{"formula": "PtNi7", "sg": "Fm-3m, #225", "xc": "EAM (force field)", "softest optical mode frequency at q = 0 (negative if unstable) [cm^-1]": 103.5}
{"formula": "SrMg2Ti2O7", "sg": "Imm2, #44", "xc": "rigid-ion Morse (force field)", "remark": "doubtful", "softest optical mode frequency at q = 0 (negative if unstable) [cm^-1]": 132.5}
{"formula": "MnRh2Ga", "sg": "Fm-3m", "case": "-1.5% uniaxial strain along [001]", "xc": "PBEsol", "softest optical mode frequency at q = 0 (negative if unstable) [cm^-1]": 187.6}
{"formula": "CaCu4P2", "sg": "R-3m, #166", "xc": "r2SCAN", "softest optical mode frequency at q = 0 (negative if unstable) [cm^-1]": 78.90}